Simulation summary

Task: estimate the r2SCAN result for the (101) surface of EuAgSeF (P4/nmm) (11.1 Å film).
Answer: net magnetization 1.7 μB per atom

Task: estimate the rMS-RPBEl result for Cr<sub>3</sub>KCs<sub>2</sub>Te<sub>6</sub> (No. 12).
Answer: net magnetization 0.8 μB per atom

Task: estimate the PBEsol result for GaNiF<sub>6</sub> (No. 148).
Answer: net magnetization 0.1 μB per atom

Q: What does r²SCAN+D3(BJ) give for DySBr (No. 59)?
A: The net magnetization is 1.7 μB per atom.

Task: estimate the HSE06 result for the (001) surface of Mn4CuS8 (F-43m) (13.8 Å film) (remark: not the ground state).
Answer: net magnetization 1.0 μB per atom

Task: estimate the r2SCAN result for Mn<sub>2</sub>LaGeSi (No. 107).
Answer: net magnetization 1.5 μB per atom

Q: What does PBEsol give for the (001) face of Ni<sub>3</sub>PdFe (No. 2) (slab thickness = 10.7 Å)?
A: The net magnetization is 1.0 μB per atom.

Q: What does GAM give for the (100) surface of CeTiGe (P4/nmm) (4.0 Å film)?
A: The net magnetization is 0.9 μB per atom.